HCO* → CO* + H* step on the Si-terminated IrSi(011) slab (axes b < a < c); RPBE//rev-vdW-DF2; barrier height from the adsorbed reactant to the transition state 0.89 eV
CH<sub>2</sub>CCH on the Ru/Si-terminated CsCl-type RuSi(110) surface; rev-vdW-DF2; nearest-neighbour C_ads–Si_surf distance 1.87 Å; nearest-neighbour C_ads–Ru_surf distance 2.20 Å; C-H bond length of the adsorbed species 1.10 Å; d<sub>max</sub>(C-C) within the adsorbate 1.46 Å
rhodium (Rh) [Fm-3m], Al–Al solute pair (both atoms on Rh lattice sites), separated by 4.66 Å, their lattice sites by 4.66 Å, 2 host atoms adjacent to both, 108-site supercell; PBEsol on rescaled r2SCAN geometries (remark: the same calculation in r2SCAN missed its lab check on indium's pairs in Cu and Ag); pair binding energy (positive when binding is favorable) -0.022 eV
the reaction Mo(N(CH3)2)* + H* → Mo* + HN(CH3)2* on Si-terminated hexagonal MoSi2(10-11); rev-vdW-DF2 (remark: this method puts whole depositions too far uphill); reaction energy at infinite separation of the adsorbed species 0.69 eV
amorphous In-Ga-Zn oxide (In:Ga:Zn = 2:1:2), O atom (bonded to 2 In, 1 Ga and 1 Zn at 1.88 to 2.29 Å), defect-free, quenched sample 4; HSE06 on r2SCAN geometries (remark: such values missed their lab check; a learned potential made the glass); ¹⁷O quadrupolar coupling constant C_Q 2.35 MHz
tetragonal (P42/nmc) ZrO2 with Fe on 12.5% of the cation sites and compensating vacancies on 3.12% of the O sites, stress-free, one quasi-random Zr28Fe4O62 cell; r2SCAN+rVV10 (remark: not checked against measurements; the tetragonal cell is distorted, and is tetragonal only on average); pseudocubic lattice parameter, shortest axis 5.068 Å; middle pseudocubic lattice parameter 5.106 Å; largest of the three pseudocubic cell lengths 5.149 Å
COS on clean anatase TiO<sub>2</sub>(101), non-dissociative adsorption, θ = 0.86 nm⁻²; ωB97M-V//r2SCAN+rVV10 (remark: not checked against measurements); ΔE<sub>ads</sub> (negative means binding) -0.50 eV
melt-quenched amorphous InGaZnO<sub>4</sub> (quench rate 270 K/ps), Zn atom (bonded to 4 O; 3.74 Å from the defect) at interstitial H (charge -1; as H on metal; nearest metals In at 1.9 Å, In at 1.9 Å, Zn at 2.9 Å, Ga at 3.1 Å and Zn at 3.7 Å); HSE06 on r2SCAN geometries (remark: such values missed their lab check; a learned potential made the glass; usually not the lowest form at this charge); ⁶⁷Zn quadrupole coupling constant (C_Q) -34.5 MHz
the gas-phase reaction SiH2Me2 + H2O → SiHMe2(OH) + H2; PBE0-D3(BJ); size of the imaginary frequency along the reaction coordinate at the transition state 1062 1/cm; R<sub>TS</sub>(O-H) for bond breaking 1.105 Å; R<sub>TS</sub>(Si-H) for bond breaking 1.774 Å; forming H-H bond length in the transition state 1.163 Å; Si···O separation in the TS structure for the nascent bond 1.907 Å
C-doped Ge (Fd-3m, 6.8×10²⁰ cm⁻³, 1.56 at.% substitutional C), neutral dopants on a regular lattice, r2SCAN cell of the dopant-free crystal, SOC off, L valley used for the CBM; HSE06 on r2SCAN geometries (remark: not checked against measurements); conduction band energy at the Γ point with respect to the CBM in the pristine host -0.043 eV; energy of the conduction-band valley 0.81 of the way from the zone centre to X in the undoped crystal, measured from the conduction-band edge 0.323 eV; Δ(E<sub>valley</sub> − E<sub>c</sub>), doped minus undoped, for the CB valley at 0.81 of Γ→X 0.042 eV
a-SiO<sub>2</sub> (F coverage: 4.1 nm⁻²), tricarbonyl(trimethylenemethane)ruthenium adsorbed, cell footprint 1.45 nm², gas pressure set to 10 Pa; transition-state theory on rev-vdW-DF2//r2SCAN+rVV10 (remark: not checked against measurements; one patch of a glass that a learned potential made; the slab has a lower form); common logarithm of the fraction of sites occupied by the intact molecule at equilibrium at 250 °C, disregarding reactions -8.6
amorphous In-Ga-Zn-O (In:Ga:Zn = 1:4:1), O atom (bonded to 1 In and 2 Ga; to 1 In and 3 Ga without the defect; 3.29 Å from the defect) at interstitial H (charge +1; as a hydroxyl; nearest metals Ga at 2.4 Å, Ga at 2.5 Å, Ga at 2.6 Å, Ga at 2.6 Å and In at 2.7 Å); r²SCAN (remark: not checked against measurements; a learned potential made the glass; without the cell's charged background, about 0.2 eV higher per unit of positive charge; with the core hole its sign may differ); O 1s binding energy shift without final-state effects, relative to the O average in the defect-free film 0.57 eV; initial-state O 1s core-level shift (CLS) from the same atom's binding energy in the pristine structure 0.07 eV